{"formula": "Rb2NaInF6", "sg": "I4/m", "xc": "TASK", "electron band mass [m₀]": 0.80}
{"formula": "BiNbO4", "sg": "C2/c", "xc": "r²SCAN+D3(BJ)-ATM", "electron band mass [m₀]": 1.17}
{"formula": "ordered Ga0.5Al0.5BN2", "sg": "Pm", "xc": "DFT (PBEsol)", "electron band mass [m₀]": 0.79}
{"formula": "ZnFeP2O7", "sg": "P1", "xc": "r2SCAN meta-GGA", "remark": "doubtful", "electron band mass [m₀]": 8.54}
{"formula": "MgHgBeS3", "sg": "Imm2", "xc": "DFT (PBEsol)", "electron band mass [m₀]": 0.20}
{"formula": "Ga5P4As", "sg": "R3m", "xc": "DFT (PBEsol)", "remark": "doubtful", "electron band mass [m₀]": 0.32}
{"formula": "Cs3KRb2Au3Cl3", "sg": "Cm", "xc": "r2SCAN meta-GGA", "electron band mass [m₀]": 0.46}
{"formula": "Zn4Se3Te", "sg": "R3m", "xc": "BEEF-vdW", "electron band mass [m₀]": 0.08}